Computed values

[r2SCAN+rVV10] melt-quenched amorphous SiC₀.₂₇N₀.₀₈₁ (density 2.515 g/cm³) (remark: a learned potential made the glass): harmonic heat capacity (500 K) = 0.900 J/(g K), harmonic heat capacity (600 K) = 0.937 J/(g K)